The Ir interstitial in 4H-carborundum (4H polytype, charge 0, spin 1/2, about C1 symmetry, nucleus: Si with 4 C at 1.80 to 1.89 Å, 5.38 Å from the atom with the most spin) was studied in r2SCAN on HSE06 geometries (remark: the isotropic part lacks core polarization), where its isotropic hyperfine constant a(²⁹Si) equals -15.3 MHz and its axial spin-dipolar term b of the ²⁹Si A-tensor (A∥ = a_iso + 2b) equals -1.43 MHz.